Ba3 Cu2 O5 Sc2 Se2 (space group I4/mmm, #139) by DFT-PBEsol → static dielectric constant κ 23.4
Lu2YBiO6 (space group R3), on the lattice of Lu2BiSbO6 by DFT (r2SCAN) → static dielectric constant κ 26.4